| Crystal | Symmetry | Method | Average volume per atom [Å^3/atom] |
|---|---|---|---|
| ordered MoS0.5Te1.5 | Pmn21, no. 31 | r2SCAN+rVV10 | 23.9 |